When HfAuAl2 (P4/mmm, tetragonal) is calculated with DFT-r2SCAN, the plasma frequency is 5.54 eV, the rms Fermi velocity is 7.54 ×10⁵ m/s, the resistivity times mean free path is 12.7 ×10⁻¹⁶ Ω m², the lowest plasma frequency is 5.35 eV, the highest plasma frequency is 5.91 eV and the resistivity times mean free path along best axis is 11.0 ×10⁻¹⁶ Ω m².
We ran DFT-r2SCAN on CrMnRhZn (F-43m, cubic) and found that its plasma frequency is 4.68 eV, its rms Fermi velocity is 5.77 ×10⁵ m/s, its resistivity times mean free path is 13.3 ×10⁻¹⁶ Ω m² and its spin polarisation of current is 54 %.
When Sc2Mg3Ag4 (P-3m1, trigonal) is calculated with DFT-r2SCAN, the plasma frequency is 4.34 eV, the rms Fermi velocity is 4.90 ×10⁵ m/s, the resistivity times mean free path is 13.9 ×10⁻¹⁶ Ω m², the lowest plasma frequency is 4.19 eV, the highest plasma frequency is 4.42 eV and the resistivity times mean free path along best axis is 13.7 ×10⁻¹⁶ Ω m².
We ran DFT-r2SCAN on Sc3FeCo8 (R3m, rhombohedral) and found that its plasma frequency is 3.31 eV, its rms Fermi velocity is 2.36 ×10⁵ m/s, its resistivity times mean free path is 13.5 ×10⁻¹⁶ Ω m², its lowest plasma frequency is 3.00 eV, its highest plasma frequency is 3.46 eV and its resistivity times mean free path along best axis is 12.6 ×10⁻¹⁶ Ω m².
We ran DFT-r2SCAN on Ru4RhGa5 (P4/mmm, tetragonal) and found that its plasma frequency is 6.16 eV, its rms Fermi velocity is 5.24 ×10⁵ m/s, its resistivity times mean free path is 8.32 ×10⁻¹⁶ Ω m², its lowest plasma frequency is 5.16 eV, its highest plasma frequency is 6.60 eV and its resistivity times mean free path along best axis is 7.05 ×10⁻¹⁶ Ω m².
When FeRu6Al5 (Immm, orthorhombic) is calculated with DFT-r2SCAN, the plasma frequency is 3.07 eV, the rms Fermi velocity is 2.85 ×10⁵ m/s, the resistivity times mean free path is 16.4 ×10⁻¹⁶ Ω m², the lowest plasma frequency is 2.83 eV, the highest plasma frequency is 3.30 eV and the resistivity times mean free path along best axis is 15.1 ×10⁻¹⁶ Ω m².
We ran DFT-r2SCAN on Sc4ON (Imma, orthorhombic) and found that its plasma frequency is 2.55 eV, its rms Fermi velocity is 2.42 ×10⁵ m/s, its resistivity times mean free path is 21.1 ×10⁻¹⁶ Ω m², its lowest plasma frequency is 2.53 eV, its highest plasma frequency is 2.56 eV and its resistivity times mean free path along best axis is 20.7 ×10⁻¹⁶ Ω m².
We ran DFT-r2SCAN on TiNbRu (Cmcm, orthorhombic) and found that its plasma frequency is 4.89 eV, its rms Fermi velocity is 6.02 ×10⁵ m/s, its resistivity times mean free path is 12.9 ×10⁻¹⁶ Ω m², its lowest plasma frequency is 3.37 eV, its highest plasma frequency is 5.58 eV and its resistivity times mean free path along best axis is 10.2 ×10⁻¹⁶ Ω m².
We ran DFT-r2SCAN on Gd3Rh2Ag (P4/mmm, tetragonal) and found that its plasma frequency is 4.60 eV, its rms Fermi velocity is 5.44 ×10⁵ m/s, its resistivity times mean free path is 13.5 ×10⁻¹⁶ Ω m², its lowest plasma frequency is 4.06 eV, its highest plasma frequency is 4.86 eV and its resistivity times mean free path along best axis is 11.9 ×10⁻¹⁶ Ω m².
We ran DFT-r2SCAN on Zr2SiAs3 (P-4m2) and found that its plasma frequency is 3.72 eV, its rms Fermi velocity is 6.11 ×10⁵ m/s, its resistivity times mean free path is 23.5 ×10⁻¹⁶ Ω m², its lowest plasma frequency is 1.66 eV, its highest plasma frequency is 4.40 eV and its resistivity times mean free path along best axis is 17.2 ×10⁻¹⁶ Ω m².
We ran DFT-r2SCAN on Sr3IrSn3 (C2/m) and found that its plasma frequency is 2.50 eV, its rms Fermi velocity is 3.63 ×10⁵ m/s, its resistivity times mean free path is 33.1 ×10⁻¹⁶ Ω m², its lowest plasma frequency is 1.24 eV, its highest plasma frequency is 3.78 eV and its resistivity times mean free path along best axis is 15.0 ×10⁻¹⁶ Ω m².
When LaY3Ru (Cm) is calculated with DFT-r2SCAN, the plasma frequency is 1.70 eV, the rms Fermi velocity is 1.96 ×10⁵ m/s, the resistivity times mean free path is 37.3 ×10⁻¹⁶ Ω m², the lowest plasma frequency is 1.39 eV, the highest plasma frequency is 2.01 eV and the resistivity times mean free path along best axis is 28.2 ×10⁻¹⁶ Ω m².
We ran DFT-r2SCAN on Ca2Sn (P63/mmc, hexagonal) and found that its plasma frequency is 1.47 eV, its rms Fermi velocity is 5.19 ×10⁵ m/s, its resistivity times mean free path is 123 ×10⁻¹⁶ Ω m², its lowest plasma frequency is 1.43 eV, its highest plasma frequency is 1.52 eV and its resistivity times mean free path along best axis is 120 ×10⁻¹⁶ Ω m².
We ran DFT-r2SCAN on La4ZnGaO (Cmcm, orthorhombic) and found that its plasma frequency is 2.47 eV, its rms Fermi velocity is 2.88 ×10⁵ m/s, its resistivity times mean free path is 25.1 ×10⁻¹⁶ Ω m², its lowest plasma frequency is 2.26 eV, its highest plasma frequency is 2.80 eV and its resistivity times mean free path along best axis is 20.7 ×10⁻¹⁶ Ω m².
We ran DFT-r2SCAN on Ca3Zn3In (C2/m) and found that its plasma frequency is 3.47 eV, its rms Fermi velocity is 4.29 ×10⁵ m/s, its resistivity times mean free path is 19.6 ×10⁻¹⁶ Ω m², its lowest plasma frequency is 2.78 eV, its highest plasma frequency is 4.43 eV and its resistivity times mean free path along best axis is 13.1 ×10⁻¹⁶ Ω m².
When V4AuGaC2 (P-6m2, hexagonal) is calculated with DFT-r2SCAN, the plasma frequency is 3.30 eV, the rms Fermi velocity is 3.32 ×10⁵ m/s, the resistivity times mean free path is 15.7 ×10⁻¹⁶ Ω m², the lowest plasma frequency is 2.11 eV, the highest plasma frequency is 3.75 eV and the resistivity times mean free path along best axis is 12.1 ×10⁻¹⁶ Ω m².
We ran DFT-r2SCAN on Sr5Sn3 (I4/mcm, tetragonal) and found that its plasma frequency is 0.56 eV, its rms Fermi velocity is 1.92 ×10⁵ m/s, its resistivity times mean free path is 379 ×10⁻¹⁶ Ω m², its lowest plasma frequency is 0.51 eV, its highest plasma frequency is 0.58 eV and its resistivity times mean free path along best axis is 328 ×10⁻¹⁶ Ω m².
We ran DFT-r2SCAN on La2Zn2In3 (Cmcm, orthorhombic) and found that its plasma frequency is 2.42 eV, its rms Fermi velocity is 4.56 ×10⁵ m/s, its resistivity times mean free path is 40.5 ×10⁻¹⁶ Ω m², its lowest plasma frequency is 1.71 eV, its highest plasma frequency is 3.30 eV and its resistivity times mean free path along best axis is 21.9 ×10⁻¹⁶ Ω m².
We ran r2SCAN+rVV10 on ZnSc2Te4 (Fd-3m, cubic) and found that its plasma frequency is 0.38 eV, its rms Fermi velocity is 2.20 ×10⁵ m/s and its resistivity times mean free path is 844 ×10⁻¹⁶ Ω m².
When CaMgCuGa (C2/m, monoclinic) is calculated with DFT-r2SCAN, the plasma frequency is 4.34 eV, the rms Fermi velocity is 6.52 ×10⁵ m/s, the resistivity times mean free path is 18.0 ×10⁻¹⁶ Ω m², the lowest plasma frequency is 3.80 eV, the highest plasma frequency is 4.79 eV and the resistivity times mean free path along best axis is 14.8 ×10⁻¹⁶ Ω m².
When Ni3AgO (Pm-3m, cubic) is calculated with DFT-r2SCAN, the plasma frequency is 3.13 eV, the rms Fermi velocity is 2.95 ×10⁵ m/s and the resistivity times mean free path is 15.6 ×10⁻¹⁶ Ω m².
We ran r2SCAN+U on CePu2O4 (Fd-3m, cubic) and found that its plasma frequency is 1.26 eV, its rms Fermi velocity is 1.51 ×10⁵ m/s, its resistivity times mean free path is 56.0 ×10⁻¹⁶ Ω m² and its spin polarisation of current is 44 %.
We ran DFT-r2SCAN on Heusler Ni2NbGa (Fm-3m, cubic) and found that its plasma frequency is 3.93 eV, its rms Fermi velocity is 3.86 ×10⁵ m/s and its resistivity times mean free path is 12.5 ×10⁻¹⁶ Ω m².
We ran DFT-r2SCAN on YSc3Zr2N6 (C2/m, monoclinic) and found that its plasma frequency is 5.25 eV, its rms Fermi velocity is 8.14 ×10⁵ m/s, its resistivity times mean free path is 15.0 ×10⁻¹⁶ Ω m², its lowest plasma frequency is 5.10 eV, its highest plasma frequency is 5.35 eV and its resistivity times mean free path along best axis is 14.2 ×10⁻¹⁶ Ω m².
We ran DFT-r2SCAN on ordered Hf1.5Zr0.5Ag (P4mm, tetragonal) and found that its plasma frequency is 3.53 eV, its rms Fermi velocity is 4.91 ×10⁵ m/s, its resistivity times mean free path is 21.0 ×10⁻¹⁶ Ω m², its lowest plasma frequency is 3.28 eV, its highest plasma frequency is 3.65 eV and its resistivity times mean free path along best axis is 19.4 ×10⁻¹⁶ Ω m².
We ran DFT-r2SCAN on Sc2MnFe3 (P63/mmc) and found that its plasma frequency is 1.72 eV, its rms Fermi velocity is 1.50 ×10⁵ m/s, its resistivity times mean free path is 27.3 ×10⁻¹⁶ Ω m², its lowest plasma frequency is 1.42 eV, its highest plasma frequency is 1.85 eV and its resistivity times mean free path along best axis is 24.1 ×10⁻¹⁶ Ω m².
When La2Fe2O7 (Fd-3m) is calculated with r2SCAN+U, the plasma frequency is 2.16 eV, the rms Fermi velocity is 3.71 ×10⁵ m/s, the resistivity times mean free path is 41.3 ×10⁻¹⁶ Ω m² and the spin polarisation of current is 100 %.
When InSnO2 (R-3m, rhombohedral) is calculated with DFT-r2SCAN, the plasma frequency is 5.79 eV, the rms Fermi velocity is 13.1 ×10⁵ m/s, the resistivity times mean free path is 19.5 ×10⁻¹⁶ Ω m², the lowest plasma frequency is 1.73 eV, the highest plasma frequency is 6.99 eV and the resistivity times mean free path along best axis is 13.5 ×10⁻¹⁶ Ω m².
We ran DFT-r2SCAN on Ta3Mo5 (Immm, orthorhombic) and found that its plasma frequency is 6.68 eV, its rms Fermi velocity is 7.99 ×10⁵ m/s, its resistivity times mean free path is 9.22 ×10⁻¹⁶ Ω m², its lowest plasma frequency is 5.48 eV, its highest plasma frequency is 7.22 eV and its resistivity times mean free path along best axis is 7.91 ×10⁻¹⁶ Ω m².
When NiGeAs4 (P21/c) is calculated with DFT-r2SCAN, the plasma frequency is 2.87 eV, the rms Fermi velocity is 4.75 ×10⁵ m/s, the resistivity times mean free path is 31.2 ×10⁻¹⁶ Ω m², the lowest plasma frequency is 2.42 eV, the highest plasma frequency is 3.26 eV and the resistivity times mean free path along best axis is 25.8 ×10⁻¹⁶ Ω m².
When CaYZnAl (F-43m, cubic) is calculated with DFT-r2SCAN, the plasma frequency is 3.98 eV, the rms Fermi velocity is 5.95 ×10⁵ m/s and the resistivity times mean free path is 19.7 ×10⁻¹⁶ Ω m².
When La3CoIn (C2/m) is calculated with DFT-r2SCAN, the plasma frequency is 2.48 eV, the rms Fermi velocity is 3.13 ×10⁵ m/s, the resistivity times mean free path is 26.4 ×10⁻¹⁶ Ω m², the lowest plasma frequency is 2.27 eV, the highest plasma frequency is 2.83 eV and the resistivity times mean free path along best axis is 20.9 ×10⁻¹⁶ Ω m².